First-principles data

MACE-MPA-0 (machine-learned potential) gives cubic LiLuPdSn (F4̄3m) a formation energy of -0.8 eV atom⁻¹.
OFR2 gives tetragonal TiZrCrRu (P4mm) a V/N of 16 Å³ per atom.
DFT-r2SCAN predicts that Ca2OsO6 (P-3) has a lowest optical phonon frequency at Γ (imaginary shown as negative) of 101.5 1/cm.
DFT-HSE06 predicts that triclinic In₂AlGaSe₄ (P1) ((001)-plane biaxial strain: -0.8%) has a theoretical direct band gap of 1.290 eV.